r2SCAN+D4 predicts that NH<sub>3</sub>OF<sub>4</sub> (R3) has a calculated lowest direct bandgap of 3.86 eV.

HSE06 gives Ba2PbWO6 (C2/m) a calculated lowest direct bandgap of 3.05 eV, a volumetric mass density of 7.85 g/cm³ and an E<sub>hull</sub> (compound itself excluded from the hull) of 67 meV atom⁻¹.

HSE06 gives RbAgAu<sub>2</sub>Se<sub>2</sub> (C2/m) a calculated lowest direct bandgap of 2.59 eV and a calculated band gap with SOC of 1.77 eV.

HSE06 predicts that scandium oxybromide (Pmmn) has a calculated lowest direct bandgap of 4.87 eV.

r2SCAN predicts that K2NiF4-type Ca2GeO4 (I4/mmm) has a calculated lowest direct bandgap of 4.55 eV.

r2SCANh predicts that InAlSiO<sub>4</sub> (P2<sub>1</sub>/c) has a calculated lowest direct bandgap of 3.62 eV and a volumetric mass density of 3.70 g/cm³.

HSE06 gives Dy<sub>3</sub>AgGeS<sub>7</sub> (P6<sub>3</sub>) (remark: 4f levels left out) a calculated lowest direct bandgap of 2.92 eV.

HSE06 predicts that KBi3O4Cl2 (Amm2) has a calculated lowest direct bandgap of 3.73 eV, a volumetric mass density of 6.69 g/cm³ and an E<sub>hull</sub> (compound itself excluded from the hull) of 11 meV atom⁻¹.